HgCu2La2 (Cmmm) by Eliashberg theory (on r²SCAN's linear response, with PBEsol's spin-orbit correction) -> r2SCAN electronic specific heat coefficient γ, including any spin-orbit correction 17.00 mJ/(mol K²), anisotropic Eliashberg Tc with the r2SCAN functional (incl. SOC correction, if any) 3.2 K, electron-phonon coupling strength from r²SCAN with any correction for spin-orbit interaction 0.83, superconducting critical temperature T_c (isotropic Migdal–Eliashberg, r2SCAN, with any spin–orbit coupling correction) 3.1 K, superconducting gap variation across the Fermi surface (r2SCAN, SOC-corrected where applicable) 35 %, clean-limit London penetration depth (r2SCAN, with any spin-orbit correction) 68 nm
B19 WIr (Pmma) by Eliashberg theory (on r²SCAN's linear response, with PBEsol's spin-orbit correction) -> r2SCAN electronic specific heat coefficient γ, including any spin-orbit correction 4.13 mJ/(mol K²), anisotropic Eliashberg Tc with the r2SCAN functional (incl. SOC correction, if any) 1.5 K, electron-phonon coupling strength from r²SCAN with any correction for spin-orbit interaction 0.48, superconducting critical temperature T_c (isotropic Migdal–Eliashberg, r2SCAN, with any spin–orbit coupling correction) 1.1 K, clean-limit London penetration depth (r2SCAN, with any spin-orbit correction) 40 nm, coherence length ξ of the defect-free superconductor from r2SCAN, with any correction for spin-orbit interaction 504 nm
Ti8C2N3 (R-3m), spin-orbit: if heavy by r²SCAN with the coupling to phonons -> r2SCAN electronic specific heat coefficient γ, including any spin-orbit correction 19.34 mJ/(mol K²)
TiSc2N3 (Immm), spin-orbit: if heavy by r²SCAN with the coupling to phonons -> r2SCAN electronic specific heat coefficient γ, including any spin-orbit correction 4.79 mJ/(mol K²)
Be3Ti5 (P4/mmm) by r²SCAN with the coupling to phonons -> r2SCAN electronic specific heat coefficient γ, including any spin-orbit correction 15.56 mJ/(mol K²)
TiSc4N5 (R-3m), spin-orbit: if heavy by r²SCAN with the coupling to phonons -> r2SCAN electronic specific heat coefficient γ, including any spin-orbit correction 5.00 mJ/(mol K²)
Hf5In (Cmmm) by Eliashberg theory (on r²SCAN's linear response, with PBEsol's spin-orbit correction) -> r2SCAN electronic specific heat coefficient γ, including any spin-orbit correction 36.87 mJ/(mol K²), anisotropic Eliashberg Tc with the r2SCAN functional (incl. SOC correction, if any) 8.0 K, electron-phonon coupling parameter λ_el-ph 1.01, superconducting critical temperature T_c from the isotropic Eliashberg equations 7.2 K, superconducting gap variation across the Fermi surface (r2SCAN, SOC-corrected where applicable) 57 %, intrinsic London penetration depth 91 nm
AsTeSe4 (C2/m) by Eliashberg theory (on r²SCAN's linear response, with PBEsol's spin-orbit correction) (remark: relaxed again to an a axis 7% longer than its try's) -> r2SCAN electronic specific heat coefficient γ, including any spin-orbit correction 11.05 mJ/(mol K²), anisotropic Eliashberg Tc with the r2SCAN functional (incl. SOC correction, if any) 1.6 K, electron-phonon coupling parameter λ_el-ph 0.58, superconducting critical temperature T_c from the isotropic Eliashberg equations 1.3 K
NbTi5C5 (Cm), spin-orbit: if heavy by r²SCAN with the coupling to phonons -> r2SCAN electronic specific heat coefficient γ, including any spin-orbit correction 10.64 mJ/(mol K²)
Cu5Si (P-62m) by r²SCAN with the coupling to phonons -> r2SCAN electronic specific heat coefficient γ, including any spin-orbit correction 5.82 mJ/(mol K²)
Sc5AsS4 (Immm) by r²SCAN with the coupling to phonons -> r2SCAN electronic specific heat coefficient γ, including any spin-orbit correction 18.35 mJ/(mol K²)
Sc3GeS2 (Immm) by r²SCAN with the coupling to phonons -> r2SCAN electronic specific heat coefficient γ, including any spin-orbit correction 5.02 mJ/(mol K²)